DFT results

1. (11-20)-oriented trigonal InScN2 surface (P3m1), 3.5 Å thick film: DFT (PBEsol) ionization potential 4.5 eV
2. (11-20)-oriented rhombohedral ZnCdSe2 surface (R3m), 4.2 Å thick film: r2SCAN meta-GGA ionization potential 6.1 eV
3. Sn2GeSeTe2 (P3m1), (11-20) surface, 6.4 Å film: r2SCAN meta-GGA ionization potential 4.9 eV
4. α-bismuth(III) telluride, nanosheet, thickness of 2 layers: DFT-LDA ionization potential 5.1 eV [measured: Bi2Te3 (R-3m): ionisation energy 5.3 eV (photoemission threshold)]
5. 2H-tungsten telluride (P63/mmc), nanosheet, thickness of 3 layers: HSE06@PBE ionization potential 4.7 eV
6. (100)-oriented tetragonal Mg3H2Cl4 surface (I4/mmm), 14.6 Å thick film: HSE06@PBE ionization potential 8.3 eV
7. (10-10)-oriented wurtzite aluminium nitride surface, 5.4 Å thick film: PBE0@PBE ionization potential 7.0 eV [measured: AlN (P63mc): ionisation energy 9.5 eV (air-exposed epitaxial film, unchanged after sputter and anneal, synchrotron ARUPS)]
8. (010)-oriented monoclinic Al3GaAs3Sb surface (Cm), 10.2 Å thick film: DFT-LDA ionization potential 5.3 eV